When N on O's site in amorphous InGaZnO4 (at an O site originally bonded to Ga at 1.92 Å, Zn at 1.94 Å, Zn at 1.99 Å, Zn at 2.06 Å) is calculated with HISS (remark: a learned potential made the glass; not checked against measurements, and a related check on crystals missed; one site in one model), the reaction energy ΔE for V_O (charge 0) + ½N₂ → filled site (charge -1) with E_F at the conduction band minimum (negative if favourable) is -1.08 eV and the reaction energy ΔE for V_O (charge +2) + ½N₂ → filled site (charge -1) with E_F at the conduction band minimum (negative if favourable) is -2.23 eV.